- isolated neutral Ne–S atom pair, lowest state found, impact parameter b = 0, vs. Ecm: scalar-relativistic ωB97M-V (remark: not checked against measurements) classical turning point at 1 eV 2.061 angstrom, classical turning point at 3 eV 1.620 angstrom, classical turning point at 10 eV 1.267 angstrom, classical turning point at 30 eV 1.015 angstrom, classical turning point at 100 eV 0.774 angstrom, classical turning point at 300 eV 0.577 angstrom